Calculated properties

## Cs3Rb3BaI8 (space group R-3m)
r²SCAN+rVV10 results
main component Vzz of the EFG tensor at Cs: -2.80 ×10²¹ V/m²
electric field gradient asymmetry η at the cesium nucleus: 0.29
modulus of the cesium nuclear quadrupole coupling e²Qq/h: 0.232 MHz
highest nuclear quadrupole resonance frequency of cesium: 0.049 MHz
main component Vzz of the EFG tensor at Rb: 0.83 ×10²¹ V/m²
electric field gradient asymmetry η at the rubidium nucleus: 0.48

## triclinic Mg3Mo2O8(SeO3) (space group P-1, #2)
HSE06 results
calculated lowest direct bandgap: 4.08 eV
bandgap calculated with spin–orbit coupling (SOC): 4.03 eV

## orthorhombic FeCoB (space group Fmmm, #69)
r²SCAN results
CIELAB lightness: 78
CIELAB red-green coordinate a*: 2
color parameter b*: 0.00
colour coordinate C* (CIELAB): 2

## C14H22I2N2O4PtS2 (space group P-1)
r²SCAN+rVV10 results
Pt–I nearest-neighbor distance: 2.62 Å